DFT results

According to r2SCAN, La₂Ni₄ZnSb₃ [P-4m2, No. 115] has a mean energy of a set of vacancies of 1.22 eV.
At the r2SCAN level, Re₂Si [I4/mmm, No. 139] shows a mean energy of a set of vacancies of 1.92 eV.
At the r2SCAN level, SrIn₃ [P6₃/mmc, No. 194] shows a mean energy of a set of vacancies of 0.80 eV.
According to r2SCAN, ScMn₄Al₈ [I4/mmm, No. 139] has a mean energy of a set of vacancies of 1.91 eV.
According to r2SCAN, Ti₃Mo₂Ge₃ [P6₃/mcm, No. 193] has a mean energy of a set of vacancies of 1.69 eV.
According to r2SCAN+rVV10, TiSb₂ [I4/mcm, No. 140] has a mean energy of a set of vacancies of 1.91 eV.
According to r2SCAN, Y2AuGe [Amm2] has a mean energy of a set of vacancies of 1.97 eV.
At the r2SCAN level, Y4ZrSi3 [P-31m] shows a mean energy of a set of vacancies of 1.89 eV.